Compound & System & Functional & Remark & Electronic density of states near the Fermi level (within about 0.2 eV) [states/eV per atom] \\
\hline
VNi₂ & (010)-oriented film, thickness t ≈ 7 Å & GGA-PBE & - & 1.341 \\
Lu₂Pd₂In & (100)-oriented film, thickness ≈ 8 Å, indices referred to the ordered cell, La substituted for the outermost Lu & LDA & doubtful & 0.714 \\